Compound  Symmetry  System  Method  Remark  Result
amorphous SiO$_2$ with 4.1×10¹⁴ OH/cm²  -  reaction O-[C6H15Si]* + MoCl5 → O-MoCl4* + [C6H15Si]Cl at a full inhibitor layer of (tert-butyl)(dimethylamino)dimethylsilane (bound by SiMe2(tBu)(NMe2) + H* → SiC6H15* + C2H7N; 2.1 per nm²), less one molecule per cell,, 1.45 nm² slab cell, gas phase at 10 Pa  transition-state theory on optB88-vdW//r²SCAN+rVV10  not checked against measurements; one patch of a glass that a learned potential made; the slab has a lower form; with estimated vibrations  log10 of the site-normalised net rate (s⁻¹) at 250 °C, parallel reactions not considered -8.6; log10 of the site-normalised net rate (s⁻¹) at 400 °C, parallel reactions not considered -6.8; log10 of the site-normalised net rate (s⁻¹) at 550 °C, parallel reactions not considered -5.7
unsupported (101) nanosheet comprising 8 cationic layers of orthorhombic Pca21-HfO$_2$  -  polar axis c, with 1 × (3 O replaced by 2 N) on each face per 36 Å² cell, faces named by its polarization as cut  r²SCAN+rVV10  not checked against measurements; the film left that phase as it relaxed, and what it became depends on the search  mean bond length of N bound to 4 cations (inside the film) 2.14 Å; mean Bader charge of N bound to 4 cations (inside the film) -1.67 e
CO-for-Se substitution in a suspended 2H-WSe$_2$ monolayer  -  -  rev-vdW-DF2  a lower bound, as the guest's own compounds aren't counted; not checked against measurements  E$_f$ (q = 0), W-rich, μ_C from graphite and μ_O from O$_2$ gas -0.07 eV; E$_f$ (q = 0), Se-rich, μ_C from graphite and μ_O from O$_2$ gas 0.67 eV
Ti$_2$AlN  P6$_3$/mmc, No. 194  Cu diffusing interstitially  r2SCAN meta-GGA  not checked against measurements  migration barrier within the (001) plane 0.62 eV; upper limit on the migration energy for diffusion in all three dimensions 6.49 eV; transition-state solution energy of Cu, highest saddle, vs. elemental bulk Cu 1.73 eV
gaseous ZrClBr  -  name: bromochlorozirconium  CCSD(T)//ωB97X-D3(BJ)  not checked against measurements  first adiabatic ionization energy 7.22 eV; vertical electron affinity 1.50 eV
wurtzite GaN with Mg on 2.08% of the cation sites and O on 2.08% of the anion sites  -  stress-free, one quasi-random Ga47MgN47O cell  r2SCAN meta-GGA  not checked against measurements  a 3.187 angstrom; lattice parameter c 5.186 angstrom
Si(111), with one H on each top Si atom  -  etch step (*Si)3Si• + CF4(g) → (*Si)3SiF + CF3(g) (the dangling bond taking F from CF4), 1.15 nm² cell  rev-vdW-DF2//r²SCAN+rVV10  r2SCAN+rVV10 missed its lab check on barriers; semilocal DFT tends to lower or remove radicals' barriers  E$_{act}$ (adsorbed reactants → TS) 1.03 eV; ΔE$_{TS}$ vs. isolated reactants 0.90 eV; reverse activation barrier with respect to the adsorbed final state 1.32 eV; effective barrier (largest energy rise from an earlier to a later state along the pathway, including desorption) 1.03 eV
ScRu2  P63/mmc  r2SCAN structure  r²SCAN + SOC + Boltzmann transport with a constant relaxation time  the same calculation in r2SCAN missed its lab check on Hall coefficients for a constant mean free path; a component's sign depends on the scattering that is assumed; so anisotropic that a polycrystal's value can lie far from the mean  ordinary Hall effect (OHE) coefficient in a weak a-axis magnetic field at 295 K (negative for electrons) 2.14 ×10⁻¹⁰ m³/C; R$_H$ (ordinary, B → 0, B ∥ c, T = 295 K, negative if electron-like) 3.01 ×10⁻¹⁰ m³/C; ordinary R$_H$ at 295 K (low-field limit, directional average, negative if electron-like) 2.43 ×10⁻¹⁰ m³/C
gaseous ZnH(OMe)  -  name: hydrido(methoxo)zinc  ωB97M-V//ωB97X-D3(BJ)  not checked against measurements; the ion is at best metastable  adiabatic electron affinity EA_ad -0.10 eV; vertical electron detachment energy of the anion 0.77 eV
Sn(OH)$_3$–OSn(OH)$_3$ + H2O (aqueous Sn–O cleavage, SnO$_2$ cluster model)  -  hydrolysis in pure H₂O, 4 explicit waters in addition to the reactants  LC-ωPBE-D3(BJ)/SMD//B3LYP-D4  this method missed its lab check; the metal has fewer neighbors than in many solids, so may react far more easily than its film; the metal may hold too few waters; ωB97M-V's barriers on metals are below measured ones; forms with a further bridge, which can be much lower, were left out  Gibbs free energy barrier at 25 °C (largest rise from the reactants or any preceding minimum) 45.4 kJ/mol; lg(k/s⁻¹) per bond from Eyring theory in pure H2O at 25 °C 4.8
Mo(N(CH3)2)4 adsorbed on Mo(110) precovered with 4.6 O per nm²  -  1.75 nm² cell  rev-vdW-DF2  this method missed its lab check on clean surfaces; an adsorbed state may be short-lived  adsorption energy penalty vs. the clean surface (positive = weaker binding) 0.42 eV
HCl* + O* → OH* + Cl* on CoSi$_2$ (110), mixed Co–Si terminated surface  -  -  RPBE//rev-vdW-DF2  not checked against measurements  ΔE$_{rxn}$ (species adsorbed separately) -0.41 eV
CFO(a) → CF(a) + O(a) on the Ru(0001) facet  -  -  optB88-vdW//rev-vdW-DF2  not checked against measurements  ΔE$_{rxn}$ (species adsorbed separately) -0.92 eV
amorphous Al$_2$O$_3$ with 7.2×10¹⁴ OH/cm²  -  trimethylamine adsorbed, 1.11 nm² supercell  r²SCAN+rVV10  one patch of a glass that a learned potential made; the slab has a lower form  shortest adsorbate–surface N–Al distance (N of the adsorbate, Al of the surface) 2.10 angstrom; Q$_{Bader}$(adsorbate) 0.02 e
aqueous [Ta(H3SiO4)(OH)4(H2O)]  -  octahedral, singlet, ligand bound by 1 O, protonated at O ×3; ligand, in any protonation state: silicate  ωB97M-V/SMD//B3LYP-D4 with 12 explicit outer waters  -  net IAO charge on the outer-sphere waters 0.20 e
Y$_3$Al$_5$O$_{12}$ garnet  -  Ta$_\text{i}$  DD-RSH-CAM  a lower state may be missing; this method missed its lab check  highest stable charge q 5 e; minimum stable charge state -1 e